Computed values

Calculations on germanium (111), monolayer hydrogen-terminated (one H per top Ge atom), after 0.8 H per nm² are replaced by iodine (in-plane supercell area: 1.25 nm2) with RPBE//r2SCAN+rVV10 (remark: r2SCAN+rVV10 missed its lab check on level shifts) yield a change in the vacuum level from the unmodified surface, with potentials aligned deep in the slab of 0.25 eV.
Calculations on initially bare a-InGaZnO4 after replacement of 0.9 O/nm² with F (2 F per O replaced) (in-plane supercell area: 1.16 nm2) with r2SCAN+rVV10 (remark: one patch of a glass that a learned potential made) yield a change in the vacuum level from the unmodified surface, with potentials aligned deep in the slab of -0.39 eV.
Calculations on fluorinated wz-ZnO(0001) (initially 5.6 μ-F/nm²) with 0.9 O/nm² replaced at 2 F per O (in-plane supercell area: 1.08 nm2) with HSE06//r2SCAN+rVV10 (remark: a rebuilt layer, which a real surface needn't reach; the polar slab has an unscreened field) yield a change in the vacuum level from the unmodified surface, with potentials aligned deep in the slab of 0.23 eV.
With HSE06//r2SCAN+rVV10, we obtain for initially clean monoclinic ZrO2(-111) with 0.8 O per nm² each replaced by 2 Br (in-plane supercell area: 1.33 nm2) a change in the vacuum level from the unmodified surface, with potentials aligned deep in the slab of 0.45 eV.
Calculations on amorphous HfO2 with 0.8 Br per nm² put in place of OH, relative to a starting surface with 6.7 OH per nm² (in-plane supercell area: 1.20 nm2) with HSE06//r2SCAN+rVV10 (remark: one patch of a glass that a learned potential made) yield a change in the vacuum level from the unmodified surface, with potentials aligned deep in the slab of 0.73 eV.
With HSE06//r2SCAN+rVV10, we obtain for the hydroxylated β-Ga2O3(010) surface (initially 5.8 terminal OH nm⁻² and 5.8 bridging OH nm⁻²) at an adsorbed HF coverage of 4.4 nm⁻² (in-plane supercell area: 1.37 nm2) a change in the vacuum level from the unmodified surface, with potentials aligned deep in the slab of 0.12 eV.
Calculations on rearranged OH-terminated amorphous SiO2 with 2.8 OH/nm² replaced by F (in-plane supercell area: 1.45 nm2) with rev-vdW-DF2//r2SCAN+rVV10 (remark: one patch of a glass that a learned potential made) yield a change in the vacuum level from the unmodified surface, with potentials aligned deep in the slab of 0.63 eV.
Calculations on the hydroxylated MgO(111) surface (13.1 bridging OH per nm²) after adsorption of 2.2 HF per nm² (in-plane supercell area: 0.92 nm2) with r2SCAN+rVV10 (remark: a rebuilt layer, which a real surface needn't reach) yield a change in the vacuum level from the unmodified surface, with potentials aligned deep in the slab of 1.27 eV.
Calculations on a rearranged form of amorphous Si3N4 with NH2 and NH, after adsorbing 6.9 HCl per nm² (1.16 nm² cell) with rev-vdW-DF2//r2SCAN+rVV10 (remark: a rebuilt layer, which a real surface needn't reach; one patch of a glass that a learned potential made) yield a change in the vacuum level from the unmodified surface, with potentials aligned deep in the slab of 0.72 eV.
Calculations on structurally rearranged OH-functionalized amorphous Al2O3 that has adsorbed 3.6 HCl molecules per square nanometer (in-plane supercell area: 1.11 nm2) with r2SCAN+rVV10 (remark: a rebuilt layer, which a real surface needn't reach; one patch of a glass that a learned potential made) yield a change in the vacuum level from the unmodified surface, with potentials aligned deep in the slab of 1.93 eV.
Calculations on hydroxylated anatase TiO2(001) [4.7 terminal OH nm⁻², 1.6 OH nm⁻² → Cl] (in-plane supercell area: 1.28 nm2) with HSE06//r2SCAN+rVV10 yield a change in the vacuum level from the unmodified surface, with potentials aligned deep in the slab of 0.47 eV.
Calculations on initially bare InP(110), after adsorbing 2.0 HCl per nm² (1.47 nm² cell) with r2SCAN+rVV10 (remark: this method missed its lab check on level shifts) yield a change in the vacuum level from the unmodified surface, with potentials aligned deep in the slab of 0.73 eV.